Simulation summary

We ran DFT-PBEsol on a neutral Al-on-Cu antisite (site 2 of 3) in Al2Cu3Ti5 [P3m1, #156] (40-site supercell) and found that its DOS within ~0.4 eV of E_F is 0.820 states/eV per atom.
We ran OFR2 on a neutral missing Ge atom in CoGeLa [P4/nmm, #129] (24-atom supercell, referenced to the pure elements) (remark: doubtful: it includes the strain energy of another functional's geometry) and found that its formation energy E_f is 3.45 eV.